At the RPBE level, Li diffusion along the Σ5 (310)[001] symmetric tilt grain boundary in fcc Rh (remark: the same calculation in r2SCAN missed its lab check) shows a migration barrier of the pair of substitutional Li and a vacancy on Rh sites (along [001]) of 1.06 eV and a migration barrier of the pair of substitutional Li and a vacancy on Rh sites (along [1-30]) of 1.10 eV.